{"compound": "NiFeZr₄", "space_group": "No. 97", "system": "Cu_Fe defect, 1 in 4", "method": "PBEsol", "substitutional energy [eV]": 0.0}